DFT results

Q: What does r2SCAN+rVV10 give for the reaction RuO4 → RuO3* + O* at a full inhibitor layer of pivalic acid (bound by tBuCOOH → C5H9O2* + ½ H2; 3.9 per nm²) on clean TiN(100) surface (1.78 nm² cell) (remark: not checked against measurements; from a constrained structure, not a true saddle; the reference layer relaxed to a lower form; the top may be a constrained point on the way into the layer)?
A: The ΔE$_{TS}$ (vs. separated reactants) is 0.13 eV and the inhibitor-induced shift in transition-state energy (inhibited minus uninhibited surface, each at its best site) is 7.12 eV.

Task: estimate the r2SCAN+rVV10 result for the reaction [C5H13O2Si]* + Mo(cht)(CO)3 → [C5H13O2Si]Mo(cht)(CO)2* + CO (Mo(cht)(CO)3 = tricarbonyl(cycloheptatriene)molybdenum) at a full inhibitor layer of trimethoxy(propyl)silane (bound by Si(nPr)(OMe)3 + H* → SiC5H13O2* + CH4O; 2.8 per nm²), less one molecule per cell, on amorphous SiO2 with 4.1 OH per nm² (1.45 nm² cell) (remark: not checked against measurements; from a constrained structure, not a true saddle; one patch of a glass that a learned potential made; the constraint may raise the top; the slab has a lower form).
Answer: ΔE$_{TS}$ (vs. separated reactants) 1.17 eV and E$_{a}$ from the adsorbed state 2.12 eV

Q: What does rev-vdW-DF2 on r2SCAN+rVV10 geometries give for the reaction Si-H + HBr → Si-Br + H2 of one molecule with one Si-H bond in hydrogenated amorphous SiCN with 39 atomic percent hydrogen (simulated as Si$_{36}$N$_{22}$C$_{28}$H$_{54}$) (at one 1.5 Å bond picked as typical, with the attacked Si bonded to 1 H, 1 N and 2 C, and the leaving H to 1 Si) (remark: barely checked against measurements; the glass is a bond-switching model; probably about 0.2 eV too low, to judge by coupled cluster on molecules)?
A: The ΔE‡ (relative to the separated gas molecule and glass) is 0.55 eV and the transition-state energy above the molecule's lowest state beside the bond is 1.07 eV.

Q: What does r2SCAN+rVV10 give for the reaction [C2H5S]* + HfCl4 → Cl* + [C2H5S]HfCl3 at a full inhibitor layer of diethyl disulfide (bound by Et2S2 → 2 C2H5S*; 2.7 per nm²) on clean W(110) (1.48 nm² cell) (remark: not checked against measurements; from a constrained structure, not a true saddle)?
A: The ΔE$_{TS}$ (vs. separated reactants) is 0.15 eV and the E$_{a}$ from the adsorbed state is 0.60 eV.

Q: What does optB88-vdW//r2SCAN+rVV10 give for the reaction Hf(NMe2)4 → Hf(NMe2)3* + NMe2* (Hf(NMe2)4 = tetrakis(dimethylamido)hafnium) at a full inhibitor layer of 2,2,6,6-tetramethyl-3,5-heptanedione (enol) (bound by Hthd → C11H19O2* + ½ H2; 1.9 per nm²) on clean Ru(0001) (1.57 nm² cell) (remark: not checked against measurements; from a constrained structure, not a true saddle)?
A: The ΔE$_{TS}$ (vs. separated reactants) is 4.28 eV, the E$_{a}$ from the adsorbed state is 5.15 eV and the inhibitor-induced shift in transition-state energy (inhibited minus uninhibited surface, each at its best site) is 6.84 eV.

Task: estimate the r2SCAN+rVV10 result for the reaction Hf-O + H2O → Hf-OH + H-O of one molecule with one Hf-O bond in amorphous-phase Hf$_{2}$Si$_{2}$O$_{5}$N$_{2}$ (lowest found in a search over such bonds) (remark: barely checked against measurements; a learned potential made the glass; probably about 0.2 eV too low, to judge by coupled cluster on molecules; the search is unsure in glasses with a metal; the attacked bond doesn't fully break).
Answer: ΔE‡ (relative to the separated gas molecule and glass) -1.05 eV

Task: estimate the r2SCAN on r2SCAN+rVV10 geometries result for the reaction Si-OH + NH3 → Si-NH2 + H2O of one molecule with one Si-OH bond in SiO$_{2}$ glass with six Si atoms per OH group (represented by Si$_{36}$O$_{75}$H$_{6}$) (at one 1.61 Å bond picked for a low transition state, with the attacked Si bonded to 4 O, and the leaving O to 1 H and 1 Si at an angle of 125° to the bond) (remark: barely checked against measurements; the glass is a bond-switching model; probably about 0.2 eV too low, to judge by coupled cluster on molecules).
Answer: ΔE‡ (relative to the separated gas molecule and glass) 1.16 eV

Task: estimate the optB88-vdW//r2SCAN+rVV10 result for the reaction MoF6 → MoF5* + F* on Cu$_{2}$O(100) with a bridging OH density of 5.6 nm⁻², as a model of the native oxide on Cu (1.43 nm² cell) (remark: r2SCAN+rVV10 missed its lab check on barriers; a spin crossing wasn't calculated).
Answer: ΔE$_{TS}$ (vs. separated reactants) -0.48 eV

Task: estimate the optB88-vdW//r2SCAN+rVV10 result for the reaction Ru(EtCp)(NC4H4) → Ru(EtCp)* + NC4H4* (Ru(EtCp)(NC4H4) = (ethylcyclopentadienyl)(pyrrolyl)ruthenium) on clean Mo(110) (1.12 nm² cell) (remark: r2SCAN+rVV10 missed its lab check on barriers; a higher saddle may lie on the way).
Answer: ΔE$_{TS}$ (vs. separated reactants) -3.89 eV

Task: estimate the r2SCAN+rVV10 result for the reaction PH3 → PH2* + H* on amorphous Al$_{2}$O$_{3}$ with 7.2×10¹⁴ OH/cm² (1.11 nm² cell) (remark: this method missed its lab check on barriers; one patch of a glass that a learned potential made; the slab has a lower form).
Answer: ΔE$_{TS}$ (vs. separated reactants) 1.89 eV

Task: estimate the HSE06-D3(BJ)//r2SCAN+rVV10 result for the reaction N-H* + Ru(EtCp)2 → N-Ru(EtCp)* + EtCpH (Ru(EtCp)2 = bis(ethylcyclopentadienyl)ruthenium) at a full inhibitor layer of hexafluoroacetylacetone (enol) (bound by Hhfac + NH2* → C5HO2F6* + NH3; 1.7 per nm²) on a-Si$_{3}$N$_{4}$ slab terminated by NH$_{2}$ (4.3 nm⁻²) and NH (4.3 nm⁻²) (1.16 nm² cell) (remark: not checked against measurements; its edge-sharing tetrahedra may be unusually reactive; one patch of a glass that a learned potential made; the slab has a lower form).
Answer: ΔE$_{TS}$ (vs. separated reactants) 2.89 eV, E$_{a}$ from the adsorbed state 3.47 eV, inhibitor-induced shift in transition-state energy (inhibited minus uninhibited surface, each at its best site) 1.21 eV, ΔE, separated reactants → adsorbed products 2.33 eV and overall reaction energy, separated reactants to separated products 3.46 eV

Task: estimate the r2SCAN+rVV10 result for the reaction Hf(NMe2)4 → Hf(NMe2)3* + NMe2* (Hf(NMe2)4 = tetrakis(dimethylamido)hafnium) at a full inhibitor layer of pyridine (bound by pyridine → C5H4N* + ½ H2; 4.7 per nm²), less one molecule per cell, on clean Cu(111) (1.48 nm² cell) (remark: not checked against measurements; from a constrained structure, not a true saddle; the inhibitors move aside, over an unknown barrier).
Answer: ΔE$_{TS}$ (vs. separated reactants) 1.87 eV and E$_{a}$ from the adsorbed state 2.85 eV